Simulation summary

Sn₃Se₄ (Pbam); WC; DOS within ~0.4 eV of EF 0.157 states/eV per atom
PtGaGe (F4̄3m); HSE06; DOS within ~0.2 eV of EF 0.275 states/eV per atom; average vF 11.25 10⁵ m/s; Hill-averaged shear modulus GH 26.69 GPa; aggregate Young's modulus Y (VRH) 74.99 GPa; C11 159.0 GPa; C12 117.2 GPa
WPtCu (P6̄m2); PBEsol; DOS within ~0.2 eV of EF 0.399 states/eV per atom; average vF 5.734 10⁵ m/s; Hill-averaged shear modulus GH 119.9 GPa; aggregate Young's modulus Y (VRH) 314.9 GPa; C11 477.8 GPa; C12 226.2 GPa
Ti₇GaN₂ (Fm3̄m); SevenNet-0 (machine-learned potential) (remark: without LO-TO splitting); maximum zone-center phonon frequency (no LO-TO splitting) 459 1/cm
HfVI6 (C2/m), +1.5% biaxial strain in the (0001) plane, other dimensions held; HSE06+D3(BJ); calculated E_gap 2.4 eV
In₃Ga₃P₄Sb₂ (P3m1); PBEsol; volume 25 Å^3/atom
ZrNbZn₆ (P4/mmm); LDA (VWN); DOS within ~0.2 eV of EF 0.528 states/eV per atom
Pb₂BiInS₅ (Cmc2₁); r2SCAN+rVV10 (remark: doubtful); average electron effective mass 0.35 m0
BeMn₄Se₂Te₃ (Cm), with the lattice vectors of BeCd₄Se₂Te₃; r2SCAN (remark: without LO-TO splitting); maximum zone-center phonon frequency (no LO-TO splitting) 411 1/cm
double perovskite Sr₂AlTaO₆, pressurized to 2.5 GPa; r2SCAN; volume 12 Å^3/atom
Hg4S3Se (I4/mmm); optB88-vdW; volume 23 Å^3/atom
Pd2Ag2Al (I4/mmm); EAM (force field) (remark: doubtful: it relaxed to a cell whose proportions differ from the given one's by over 8%); Hill-averaged shear modulus GH 39.54 GPa; aggregate Young's modulus Y (VRH) 107.4 GPa; C11 201.4 GPa; C12 80.35 GPa; C13 106.6 GPa; C33 146.8 GPa